Calculated properties

orthorhombic SrCaNi5Zn5 (Cmm2) by PBE => volume 16.0 Å³/atom
MgO (P42/mnm), -2% uniaxial strain along [001] by PBEsol => lattice constant a 5.552 Å, lattice constant c 3.209 Å, density 2.706 g/cm³, mean distance to the nearest neighbour 1.948 Å, shortest distance from Mg to its first shell of neighbours 1.948 Å, longest distance from Mg to its first shell of neighbours 1.996 Å; vs expt.: unstrained MgO (periclase, Fm-3m): density = 3.58 g/cm³ (298 K)
CoNiCuAl (F-43m) by MACE-MPA-0 (machine-learned potential) (remark: not the ground state) => lowest optical phonon at the zone centre (negative if imaginary) 164.3 cm⁻¹
Co2Ag2AlAs (P3m1), +3% uniaxial strain along [0001] by PBE => lattice constant a 4.017 Å, lattice constant c 6.713 Å, density 7.708 g/cm³, mean distance to the nearest neighbour 2.442 Å, shortest distance from Al to its first shell of neighbours 2.323 Å, longest distance from Al to its first shell of neighbours 2.323 Å
PbZnSeTe (P3m1) by PW91 => mean electron mass 0.31 m_e
rhombohedral ZrPd4AuZn2 (R-3m), at 10 GPa by PBEsol => density of states within about 0.2 eV of the Fermi level 0.548 states/eV per atom
hexagonal ordered HfTa1.5Nb0.5N3 (P-6m2) by SevenNet-l3i5 (machine-learned potential) => elastic constant C44 132.2 GPa, Poisson's ratio (Hill average) 0.296, longitudinal speed of sound in a polycrystal 5.989 km/s, transverse speed of sound in a polycrystal 3.225 km/s, elastic Debye temperature 480.2 K
NaNbO3 (R3m), +6.75% shear strain between [1-100] and [11-20] by PBEsol (remark: doubtful: the cells may differ in a second way, such as a distortion that only some of them made, so their differences needn't come from the stated change) => mean distance to the nearest neighbour 2.001 Å, shortest distance from Nb to its first shell of neighbours 1.855 Å, longest distance from Nb to its first shell of neighbours 2.181 Å